## In4GaAl2As7 in R3m, neutral As-on-In antisite defect (site 2 of 4), pure-element reservoirs, 42-atom supercell
DFT (r2SCAN) results
formation energy: 2.0 eV

## Ta2RuNiSi2 (11-20) in R3m, 4.1 Å thick
HISS results
VBM depth below vacuum: 4.5 eV

## HfTiMoNi (110) in P4mm, 6.7 Å thick
optPBE-vdW results
computed VBM–CBM gap: 0.0 eV

## Sc5Pt4Sn (110) in P4/mmm, 9.2 Å thick
MGGAC results
density of states within about 0.2 eV of the Fermi energy: 0.433 states/eV per atom

## AgCu2Al4 in I4mm
DFT (PBEsol) results
density of states within about 0.4 eV of the Fermi energy: 0.350 states/eV per atom

## Rh2ZnSn4 in R-3m, neutral Sn-on-Zn antisite defect, pure-element reservoirs, 28-atom supercell
MACE-MPA-0 (machine-learned potential) results
formation energy: 0.2 eV

## VNbO4 in Cmm2, (100) surface, 9.9 Å film
hybrid DFT (HSE06) results
density of states within about 0.2 eV of the Fermi energy: 0.125 states/eV per atom
spin polarization near the Fermi level: 40.30 %
maximum atom-resolved spin moment: 1.668 μB

## LiSrCuF6 in P312, O substituting for F, 1 in 18
hybrid DFT (HSE06) results
computed largest energy gap near the Fermi level: 4.150 eV
computed gap between the highest occupied and lowest unoccupied levels: 3.192 eV
net spin magnetic moment per cell: 7 μB
maximum atom-resolved spin moment: 1.314 μB

## Sc5SiS4 in I4/m
hybrid DFT (HSE06) results
mean atomic volume: 18 Å³ per atom

## PrPd2Si2 in I4/mmm, (100) surface, 4.1 Å film
DFT (PBEsol) results
remark: not the ground state
WF: 4.1 eV

## Sc3HfPd4 (11-20) in R-3m, 9.3 Å thick
DFT (PBEsol) results
density of states within about 0.2 eV of the Fermi energy: 0.781 states/eV per atom

## LiCeCu2P2 (11-20) in P-3m1, 7.9 Å thick
PBEsol+SOC results
WF: 3.4 eV

## Sb6S2Te7 in P-1, neutral Sb vacancy (next to 2 S and 4 Te), 30-atom cell, from the pure elements
DFT (LDA) results
remark: doubtful
formation energy: 1.2 eV

## Sn2Se3 (001) in Pnma, 14.3 Å thick
DFT (r2SCAN) results
γ_surf: 0.1 J/m^2

## PbS2 in Pa-3
hybrid DFT (HSE06) results
computed VBM–CBM gap: 1.5 eV

## Ta2AlC MAX phase, neutral H at an interstitial site, 32-atom host supercell
DFT (PBEsol) results
density of states within about 0.4 eV of the Fermi energy: 0.315 states/eV per atom